a free-standing (011) film of 8 cation layers cut from polar orthorhombic (Pca21) Hf0.5Zr0.5O2, polar axis c, Hf and Zr in alternate planes, with 3 HF taken up on each face per 37 Å² cell by one-shot HSE06 on r2SCAN+rVV10 orbitals and geometries (remark: not checked against measurements; includes the effect of the field from its faces' net charge; the bare film is only metastable) => ΔE per adsorbed HF with respect to the clean film (negative when adsorption is favored) -1.832 eV
isolated slab with 8 metal-atom layers built from bulk P42/nmc HfO2 in the (112) orientation, indexed on a 3.6 × 3.6 × 5.2 Å cell, with 3 H2O taken up on each face per 36 Å² cell by one-shot HSE06 on r2SCAN+rVV10 orbitals and geometries (remark: the same calculation in r2SCAN+rVV10 missed its lab check; the bare film is only metastable; it may have no barrier to the lower form; only metastable) => ΔE per adsorbed H2O with respect to the clean film (negative when adsorption is favored) -1.427 eV